crystal	space group	system	method	result
LiAuSb	F-43m	wavelength: 633, thickness: 10	PBE	smallest principal plasma frequency ħω_p 6.00 eV; width of the transparency window above the lowest plasmon 0.00 eV; optical reflectivity at a wavelength of 633 nm 62 %; Q_LSP (−ε′/ε″) at 633 nm 1.25; lightness L* 64; redness (a*) 31
RaAc2Te3S3	P21/m	-	r2SCAN+rVV10	smallest principal plasma frequency ħω_p 0.11 eV; flat-surface solar absorptance 42 %; Q_LSP (−ε′/ε″) at 1064 nm 6.71; optical reflectivity at a wavelength of 1064 nm 71 %; daylight transmittance at a film thickness of 10 nm 89 %; 1064 nm reflectivity contrast between light polarizations 75 points
SrAgO2	P4/mmm	-	r2SCAN+rVV10	smallest principal plasma frequency ħω_p 0.73 eV; flat-surface solar absorptance 52 %; Q_LSP (−ε′/ε″) at 633 nm 0.48; optical reflectivity at a wavelength of 633 nm 52 %
K2Au	Pnma	-	r²SCAN	smallest principal plasma frequency ħω_p 2.37 eV; flat-surface solar absorptance 55 %; Q_LSP (−ε′/ε″) at 633 nm 0.96; optical reflectivity at a wavelength of 633 nm 51 %; daylight transmittance at a film thickness of 10 nm 82 %
Ti2PoS3	P-6m2	wavelength: 633, thickness: 10	r²SCAN	smallest principal plasma frequency ħω_p 0.82 eV; optical reflectivity at a wavelength of 633 nm 45 %; Q_LSP (−ε′/ε″) at 633 nm 0.27; lightness L* 66; redness (a*) 10; CIELAB b* -6
SrCaNb2O6	Pmn21	-	r²SCAN	smallest principal plasma frequency ħω_p 4.17 eV; flat-surface solar absorptance 44 %; Q_LSP (−ε′/ε″) at 633 nm 1.47; optical reflectivity at a wavelength of 633 nm 53 %; daylight transmittance at a film thickness of 10 nm 95 %; 633 nm reflectivity contrast between light polarizations 24 points
LuFe2Si2	I4/mmm	wavelength: 633, thickness: 10	PBEsol	smallest principal plasma frequency ħω_p 3.29 eV; E_p,mid/E_p,max of the three principal plasma energies 0.72; optical reflectivity at a wavelength of 633 nm 47 %; Q_LSP (−ε′/ε″) at 633 nm 0.00; lightness L* 72; redness (a*) 2
CsTlC4	Immm	-	r2SCAN+rVV10	smallest principal plasma frequency ħω_p 0.50 eV; flat-surface solar absorptance 42 %; Q_LSP (−ε′/ε″) at 633 nm 1.28; optical reflectivity at a wavelength of 633 nm 66 %; 633 nm reflectivity contrast between light polarizations 57 points
Li2MgAl	F-43m	-	r²SCAN	smallest principal plasma frequency ħω_p 6.31 eV; flat-surface solar absorptance 32 %; Q_LSP (−ε′/ε″) at 250 nm 2.59; optical reflectivity at a wavelength of 250 nm 76 %; daylight transmittance at a film thickness of 10 nm 13 %; 250 nm reflectivity contrast between light polarizations 0 points
Y3Pd2Pt4In3	P-3m1	wavelength: 633, thickness: 10	PBEsol	smallest principal plasma frequency ħω_p 4.77 eV; E_p,mid/E_p,max of the three principal plasma energies 1; optical reflectivity at a wavelength of 633 nm 72 %; Q_LSP (−ε′/ε″) at 633 nm 1.53; lightness L* 77; redness (a*) 15
Zr2CBr2	P-3m1	wavelength: 633, thickness: 10	r2SCAN+rVV10	smallest principal plasma frequency ħω_p 0.35 eV; lowest plasmon energy ħω_pl 1.71 eV; width of the transparency window above the lowest plasmon 0.00 eV
CaYPd4Au2	P4/mmm	wavelength: 633, thickness: 10	r²SCAN	smallest principal plasma frequency ħω_p 4.30 eV; optical reflectivity at a wavelength of 633 nm 57 %; Q_LSP (−ε′/ε″) at 633 nm 0.04; lightness L* 78; redness (a*) 4; CIELAB b* 1
Ba2NbO2F4	I4/mmm	-	r2SCAN+rVV10	smallest principal plasma frequency ħω_p 0.03 eV; flat-surface solar absorptance 69 %; Q_LSP (−ε′/ε″) at 633 nm 0.00; optical reflectivity at a wavelength of 633 nm 3 %; daylight transmittance at a film thickness of 10 nm 99 %
CaScPt2	Fm-3m	wavelength: 633, thickness: 10	PBEsol	smallest principal plasma frequency ħω_p 6.62 eV; E_p,mid/E_p,max of the three principal plasma energies 1; optical reflectivity at a wavelength of 633 nm 62 %; Q_LSP (−ε′/ε″) at 633 nm 0.79; lightness L* 80; redness (a*) -2
CaGeSi	I41md	wavelength: 300, thickness: 10	PBEsol	smallest principal plasma frequency ħω_p 3.15 eV; optical reflectivity at a wavelength of 300 nm 54 %; Q_LSP (−ε′/ε″) at 300 nm 0.47; lightness L* 73; redness (a*) 7; CIELAB b* -1
Pd2CuSn	I4/mmm	-	r²SCAN	smallest principal plasma frequency ħω_p 7.68 eV; E_p,mid/E_p,max of the three principal plasma energies 1
MgCuGe	P4/nmm	-	r²SCAN	smallest principal plasma frequency ħω_p 4.82 eV; flat-surface solar absorptance 40 %; Q_LSP (−ε′/ε″) at 633 nm 0.38; optical reflectivity at a wavelength of 633 nm 56 %
SrCaCu2O4	P4/mmm	-	r²SCAN	smallest principal plasma frequency ħω_p 0.43 eV; flat-surface solar absorptance 55 %; Q_LSP (−ε′/ε″) at 633 nm 0.00; optical reflectivity at a wavelength of 633 nm 36 %; 633 nm reflectivity contrast between light polarizations 33 points
Cs2Ag3BH4	R3m	-	r2SCAN+rVV10	smallest principal plasma frequency ħω_p 0.53 eV; flat-surface solar absorptance 66 %; Q_LSP (−ε′/ε″) at 633 nm 0.27; optical reflectivity at a wavelength of 633 nm 41 %; daylight transmittance at a film thickness of 10 nm 71 %; 633 nm reflectivity contrast between light polarizations 39 points
LiSn2	P4/mmm	-	r²SCAN	smallest principal plasma frequency ħω_p 6.26 eV; flat-surface solar absorptance 17 %; Q_LSP (−ε′/ε″) at 250 nm 0.39; optical reflectivity at a wavelength of 250 nm 49 %; daylight transmittance at a film thickness of 10 nm 21 %
Ti2IrB2	Cmmm	wavelength: 633, thickness: 10	r²SCAN	smallest principal plasma frequency ħω_p 3.55 eV; lowest plasmon energy ħω_pl 22.97 eV; Q_LSP (−ε′/ε″) at 633 nm 0.00; lightness L* 78; photon-energy span of the hyperbolic band 0.00 eV
YThSe2	R-3m	wavelength: 633, thickness: 10	PBEsol	smallest principal plasma frequency ħω_p 5.53 eV; optical reflectivity at a wavelength of 633 nm 59 %; Q_LSP (−ε′/ε″) at 633 nm 0.92; lightness L* 72; redness (a*) 10; CIELAB b* 12
HfTa15O35	Amm2	wavelength: 633, thickness: 10	PBEsol	smallest principal plasma frequency ħω_p 0.01 eV; E_p,mid/E_p,max of the three principal plasma energies 0.99; width of the transparency window above the lowest plasmon 1.00 eV; optical reflectivity at a wavelength of 633 nm 27 %; Q_LSP (−ε′/ε″) at 633 nm 0.00; lightness L* 42
Na4AuHg	I422	wavelength: 633, thickness: 10	PBEsol	smallest principal plasma frequency ħω_p 4.61 eV; optical reflectivity at a wavelength of 633 nm 83 %; Q_LSP (−ε′/ε″) at 633 nm 3.37; lightness L* 91; redness (a*) -1; CIELAB b* 9
rock-salt tin antimonide	-	wavelength: 633, thickness: 10	PBE	smallest principal plasma frequency ħω_p 8.67 eV; width of the transparency window above the lowest plasmon 0.00 eV; optical reflectivity at a wavelength of 633 nm 88 %; Q_LSP (−ε′/ε″) at 633 nm 2.29; lightness L* 95; redness (a*) 0.00
CaPb2AuO6	Cmmm	wavelength: 633, thickness: 200	PBEsol	smallest principal plasma frequency ħω_p 1.19 eV; width of the transparency window above the lowest plasmon 0.67 eV; optical reflectivity at a wavelength of 633 nm 23 %; Q_LSP (−ε′/ε″) at 633 nm 0.00; lightness L* 55; redness (a*) 1
NaCaAl4	F-43m	wavelength: 633, thickness: 10	PBEsol	smallest principal plasma frequency ħω_p 6.44 eV; E_p,mid/E_p,max of the three principal plasma energies 1; optical reflectivity at a wavelength of 633 nm 65 %; Q_LSP (−ε′/ε″) at 633 nm 0.72; lightness L* 81; redness (a*) 4
Mg2In	I4/mmm	wavelength: 633, thickness: 10	PBEsol	smallest principal plasma frequency ħω_p 8.23 eV; E_p,mid/E_p,max of the three principal plasma energies 1; optical reflectivity at a wavelength of 633 nm 90 %; Q_LSP (−ε′/ε″) at 633 nm 2.80; lightness L* 96; redness (a*) 0.00
SnSbTe	P-3m1	wavelength: 300, thickness: 10	PBEsol	smallest principal plasma frequency ħω_p 1.37 eV; E_p,mid/E_p,max of the three principal plasma energies 1; optical reflectivity at a wavelength of 300 nm 59 %; Q_LSP (−ε′/ε″) at 300 nm 0.93; lightness L* 88; redness (a*) -2
Y2MgGe2	P4/mbm	wavelength: 633, thickness: 10	PBE	smallest principal plasma frequency ħω_p 2.38 eV; optical reflectivity at a wavelength of 633 nm 52 %; Q_LSP (−ε′/ε″) at 633 nm 0.00; lightness L* 76; redness (a*) 1; CIELAB b* 1
orthorhombic tricopper germanide	-	wavelength: 633, thickness: 10	PBE	smallest principal plasma frequency ħω_p 6.01 eV; optical reflectivity at a wavelength of 633 nm 60 %; Q_LSP (−ε′/ε″) at 633 nm 0.11; lightness L* 83; redness (a*) -2; CIELAB b* -1
ZrI2Cl	Cmcm	-	r2SCAN+rVV10	smallest principal plasma frequency ħω_p 0.49 eV; flat-surface solar absorptance 74 %; Q_LSP (−ε′/ε″) at 633 nm 0.00; optical reflectivity at a wavelength of 633 nm 12 %; daylight transmittance at a film thickness of 10 nm 92 %; 633 nm reflectivity contrast between light polarizations 18 points